compound & space group & case & theory & remark & pair binding energy (negative = bound) [eV] \\
\hline
Hf2ScNb5C8 & P1 & close pair & r²SCAN+SOC & doubtful: it includes the strain energy of another functional's geometry & -0.085 \\
Mg4Pd9AuP4 & Cmmm & middle pair & PBEsol & doubtful & 0.007 \\
Mg7CuSi4 & Pm & far pair & CHGNet 0.3.0 (machine-learned potential) & - & -0.070 \\
CaSb$_7$Te$_6$ & Pm & dopants close together & HSE06 & doubtful: it includes the strain energy of another functional's geometry & 0.320 \\
Sc$_2$Mo$_2$Cr$_7$Co & P2$_1$ & middle dopant pair & TM & doubtful: it includes the strain energy of another functional's geometry & -0.150 \\
Mg$_7$CoGe$_6$O$_{21}$ & R$\bar{3}$ & middle dopant pair & r²SCAN+rVV10 & doubtful: it includes the strain energy of another functional's geometry & -0.001 \\
FeIr$_3$Ag$_2$Rh$_{10}$ & Pmm2 & dopants close together & BEEF-vdW & doubtful: it includes the strain energy of another functional's geometry & -0.188 \\
Sc15Mo3N16F2 & P-1 & close pair & LDA & doubtful: it includes the strain energy of another functional's geometry & 0.575 \\
Cr$_7$Ge & R$\bar{3}$m & dopants close together & r²SCAN+SOC & doubtful: it includes the strain energy of another functional's geometry & 0.342 \\
Mg$_3$Pb$_{12}$Te$_2$S$_{10}$Se$_3$ & Cm & middle dopant pair & TM & doubtful: it includes the strain energy of another functional's geometry & -0.047 \\
ZrV$_7$C$_4$S$_4$ & C2/m & dopants close together & HSE06 & doubtful: it includes the strain energy of another functional's geometry & -0.309 \\
Hf9Zr13Ta2N24 & P3 & far pair & PBEsol & doubtful: the reference from which the result counts may be unsound & -0.023 \\
MgAg$_5$Bi$_2$Se$_8$ & P$\bar{4}$2m & middle dopant pair & SG4 & doubtful: it includes the strain energy of another functional's geometry & 0.034 \\
Ta4Nb2Si2C7P & Pm & close pair & r²SCAN+SOC & doubtful: it includes the strain energy of another functional's geometry & -3.438 \\
Cu5Si10Ge2P13 & Cm & close pair & PET-OMat-S (machine-learned potential) & - & -0.389 \\
Mg2Zn5CdSe8 & P1 & close pair & r2SCAN & - & -0.059 \\
In$_8$P$_2$SnAs$_5$ & P2 & long dopant–dopant distance & r²SCAN+rVV10 & doubtful: the reference from which the result counts may be unsound & 0.076 \\
CaNb$_{11}$Au$_4$ & C2 & middle dopant pair & HSE06 & doubtful: it includes the strain energy of another functional's geometry & -0.062 \\
Ta$_4$CdRh$_{11}$ & P4/mmm & middle dopant pair & PBEsol & doubtful & 0.039 \\
W8Ge2GaSi13 & Imm2 & far pair & rev-vdW-DF2 & doubtful: it includes the strain energy of another functional's geometry & 0.279 \\
Ba3CaRu2O8Cl & Cm & middle pair & PET-OMat-S (machine-learned potential) & - & 0.101 \\
Cr$_9$Li$_2$Si$_{16}$ & C2 & middle dopant pair & r²SCAN+rVV10 & doubtful: it includes the strain energy of another functional's geometry & 0.173 \\
Ti$_9$Ge$_2$Te$_{16}$ & Cm & dopants close together & r2SCAN & doubtful: it includes the strain energy of another functional's geometry & 0.039 \\
Cs$_7$KCd$_4$Pb$_4$ & Cm & dopants close together & LDA & doubtful: it includes the strain energy of another functional's geometry & 0.043 \\